Calculated properties

Within rev-vdW-DF2, Ni_2 on the (101) surface of α-cristobalite SiO2 bearing 4.9 F atoms per nm² (minimum-energy configuration found, non-reacted with the surface) (remark: the same calculation in r2SCAN+rVV10 missed its lab check; rests on an intact structure that is metastable against reacting with the surface; the flat form isn't level) is found to have an E_form per atom (vs. bulk metal) of 3.30 eV.

Pd4 cluster adsorbed on monolayer MoS2 (minimum-energy configuration found, non-reacted with the surface) was studied in r2SCAN+rVV10 (remark: this method missed its lab check; this method wrongly makes the bulk metal magnetic), where its E_form per atom (vs. bulk metal) equals 1.57 eV.

Within r2SCAN+rVV10, a 6-atom Au cluster adsorbed on Si(111) whose top Si atoms each carry one CH3 (minimum-energy configuration found, non-reacted with the surface) (remark: this method missed its lab check) is found to have an E_form per atom (vs. bulk metal) of 1.50 eV, an E_bind per atom, free-atom reference (positive = stable) of 2.32 eV, an E_frag (4 + 2 atoms, fragments adsorbed) of 2.62 eV and an E_frag (3 + 3 atoms, fragments adsorbed) of 3.92 eV.

Within RPBE, the clean Ti-terminated TiN(111) surface with an adsorbed Ta_2 cluster (minimum-energy configuration found, non-reacted with the surface) (remark: the same calculation in r2SCAN+rVV10 missed its lab check; the slab's magnetism may be an artefact) is found to have an E_form per atom (vs. bulk metal) of 1.30 eV and an E_bind per atom, free-atom reference (positive = stable) of 6.18 eV.

Within PBEsol, W4 cluster adsorbed on monolayer MoTe2 (minimum-energy configuration found, non-reacted with the surface) (remark: the same calculation in r2SCAN+rVV10 missed its lab check; rests on an intact structure that is metastable against reacting with the surface) is found to have an E_form per atom (vs. bulk metal) of 3.81 eV, an E_bind per atom, free-atom reference (positive = stable) of 5.33 eV and an E_frag (2 + 2 atoms, fragments adsorbed) of 6.28 eV.

Within PBEsol, Ta_3 cluster on the clean AlN(10-10) surface (minimum-energy configuration found, non-reacted with the surface) (remark: the same calculation in r2SCAN+rVV10 missed its lab check; the flat form isn't level) is found to have an E_form per atom (vs. bulk metal) of 2.42 eV and an E_bind per atom, free-atom reference (positive = stable) of 6.51 eV.

Within r2SCAN+rVV10, the clean W-terminated WC(0001) surface with an adsorbed Pd_4 cluster (minimum-energy configuration found, non-reacted with the surface) (remark: this method missed its lab check; a larger cell may hold a lower, longer shape; this method wrongly makes the bulk metal magnetic) is found to have an E_form per atom (vs. bulk metal) of -0.53 eV.

Co6 cluster on Mo(110) (minimum-energy configuration found, non-reacted with the surface) was studied in r2SCAN+rVV10 (remark: this method missed its lab check; its magnetic state differs between methods; the reference is hcp Co, though this method puts fcc lower), where its E_form per atom (vs. bulk metal) equals 0.31 eV.

Within rev-vdW-DF2, a 5-atom Ta cluster on bare monoclinic HfO2(-111) (lowest form found, unreacted with the surface) (remark: the same calculation in r2SCAN+rVV10 missed its lab check) is found to have an E_form per atom (vs. bulk metal) of 2.18 eV and an E_bind per atom, free-atom reference (positive = stable) of 6.08 eV.

Within r2SCAN+rVV10, a 5-atom W cluster on bare α-MoO3(010) (lowest form found, unreacted with the surface) (remark: this method missed its lab check; may include a change of the surface itself; an atom lies within the surface; a much lower form may have been missed; rests on an intact structure that is metastable against reacting with the surface) is found to have an E_form per atom (vs. bulk metal) of 1.58 eV, an E_bind per atom, free-atom reference (positive = stable) of 6.78 eV and an E_frag (3 + 2 atoms, fragments adsorbed) of -0.22 eV.

Within r2SCAN+rVV10, a cluster of 2 Pt atoms on the clean (100) surface of distorted cubic TaN (minimum-energy configuration found, non-reacted with the surface) (remark: this method missed its lab check; rests on an intact structure that is metastable against reacting with the surface; the slab's magnetism may be an artefact; a soft, vacancy-free slab, unlike the real crystal) is found to have an E_form per atom (vs. bulk metal) of 0.79 eV and an E_bind per atom, free-atom reference (positive = stable) of 5.32 eV.

Cu_5 cluster on the clean InP(110) surface (minimum-energy configuration found, non-reacted with the surface) was studied in PBEsol (remark: the same calculation in r2SCAN+rVV10 missed its lab check; may include a change of the surface itself; an atom lies within the surface; rests on an intact structure that is metastable against reacting with the surface), where its E_form per atom (vs. bulk metal) equals 0.81 eV, its E_bind per atom, free-atom reference (positive = stable) equals 3.27 eV and its E_frag (3 + 2 atoms, fragments adsorbed) equals 0.45 eV.

Co4 cluster on Pt(111) (minimum-energy configuration found, non-reacted with the surface) was studied in r2SCAN+rVV10 (remark: this method missed its lab check; the program warned about an electronic state; the reference is hcp Co, though this method puts fcc lower), where its E_form per atom (vs. bulk metal) equals 0.54 eV.

a 5-atom Pd cluster on W(110) (lowest form found, unreacted with the surface) was studied in r2SCAN+rVV10 (remark: this method missed its lab check; this method wrongly makes the bulk metal magnetic), where its E_form per atom (vs. bulk metal) equals -0.72 eV.

Within PBEsol, Re6 cluster adsorbed on monolayer WSe2 (minimum-energy configuration found, non-reacted with the surface) (remark: the same calculation in r2SCAN+rVV10 missed its lab check) is found to have an E_form per atom (vs. bulk metal) of 3.36 eV and an E_bind per atom, free-atom reference (positive = stable) of 5.42 eV.

Within r2SCAN+rVV10, a 5-atom palladium nucleus on the clean α-Al2O3(0001) surface (minimum-energy configuration found, non-reacted with the surface) (remark: this method missed its lab check; this method wrongly makes the bulk metal magnetic) is found to have an E_form per atom (vs. bulk metal) of 1.58 eV.

a 6-atom Ru cluster on β-Si3N4(10-10) with 4.5 NH2 and 4.5 NH per nm² (lowest form found, unreacted with the surface) was studied in PBEsol (remark: the same calculation in r2SCAN+rVV10 missed its lab check), where its E_form per atom (vs. bulk metal) equals 2.76 eV, its E_bind per atom, free-atom reference (positive = stable) equals 5.01 eV and its E_frag (4 + 2 atoms, fragments adsorbed) equals 5.26 eV.

a 6-atom Co cluster on Ir(111) (lowest form found, unreacted with the surface) was studied in r2SCAN+rVV10 (remark: this method missed its lab check; a larger cell may hold a lower, longer shape; the reference is hcp Co, though this method puts fcc lower), where its E_form per atom (vs. bulk metal) equals 0.45 eV.

Within r2SCAN+rVV10, a 3-atom Rh cluster on bare Si0.5Ge0.5(100), with buckled dimers (p(2×2)) (most stable isomer identified, with any surface reaction) (remark: this method missed its lab check; may include a change of the surface itself; an atom lies within the surface; it reacts with the surface, and a lower structure may well be missing) is found to have an E_form per atom (vs. bulk metal) of -0.19 eV and an E_bind per atom, free-atom reference (positive = stable) of 5.98 eV.

Within RPBE, Ru_4 cluster on the clean IrO2(110) surface (minimum-energy configuration found, non-reacted with the surface) (remark: the same calculation in r2SCAN+rVV10 missed its lab check; the thin slab distorts) is found to have an E_form per atom (vs. bulk metal) of 1.35 eV, an E_bind per atom, free-atom reference (positive = stable) of 4.63 eV and an E_frag (2 + 2 atoms, fragments adsorbed) of 1.29 eV.